DFT results

Q: What does DFT-r2SCAN give for Ga4Zn3AuBa2 (P-4m2, #115)?
A: The average Bader volume of Ba is 26.0 Å3, the average Bader volume of Au is 26.4 Å3, the average Bader volume of Zn is 19.5 Å3 and the average Bader volume of Ga is 21.3 Å3.

Task: estimate the DFT-r2SCAN result for ZnSrRbF6 (Imma, #74).
Answer: net spin moment 0.00 μB/atom

Q: What does DFT-r2SCAN give for Zn4Cu2Sc (I4/mmm, #139)?
A: The abs(C_Q) for Cu is 17.7 MHz, the highest-frequency Cu NQR line is 8.84 MHz, the zz component of the Zn electric-field-gradient tensor in its principal axis system is 2.65 ×10²¹ V/m², the EFG asymmetry parameter η at the Zn site is 0.62, the abs(C_Q) for Zn is 7.81 MHz and the highest-frequency Zn NQR line is 2.20 MHz.

Q: What does DFT-r2SCAN give for Sn3PdIrRhLa3 (P-6, #174)?
A: The theoretical band gap is 0.00 eV.